With HSE06, we obtain for the (001) Ba₂NiN₂ surface in I4/mmm, No. 139 (18.9 Å film) a γ_surf of 0.51 J/m2. Calculations on the (110) elpasolite-type Cs₂NaAlF₆ surface (12.1 Å film) with r2SCAN+D3(BJ)+SOC (remark: doubtful: it includes the strain energy of another functional's geometry) yield a γ_surf of 0.51 J/m2.